We ran r²SCAN ΔSCF on r²SCAN+rVV10 geometries on an O atom (bonded to C and Hf, and to Hf of the surface; one of 2 alike) of intact adsorbed Hf(OtBu)4 on surface-hydroxylated m-HfO2(-111) (2.3 OH_t and 2.3 OH_br per nm²) (θ = 0.57 nm⁻²) (remark: its lab check passed, but had no case like this) and found that its BE(O 1s) relative to E_vac of the surface prior to adsorption (single-line experimental calibration) is 536.02 eV, its XPS chemical shift of O 1s from the substrate component is 0.82 eV, its O 1s XPS shift due to initial-state effects, measured from the substrate's own peak is 0.35 eV and its final-state contribution to the O 1s core-level shift relative to the substrate peak is 0.47 eV.

When a surface O atom (bonded to Si, and to Nb of the adsorbate; 0.5 Å below the adsorbate-free surface's top heavy atom) beside the adsorbed product of the step O-H* + O-NbF4* → (O)2NbF3* + HF (earlier: NbF5 monomer binds at O-H and loses F as HF) on amorphous SiO2 bearing 4.1 OH groups per square nanometer (θ = 0.69 nm⁻²) is calculated with PBEsol ΔSCF on r²SCAN+rVV10 geometries (remark: its lab check passed, but had no case like this; one small patch, and a learned potential made the glass; the surface is metastable, as it has a lower form; the product may have lower forms), the BE(O 1s) relative to E_vac of the surface prior to adsorption (single-line experimental calibration) is 537.49 eV and the XPS chemical shift of O 1s from the substrate component is -0.67 eV.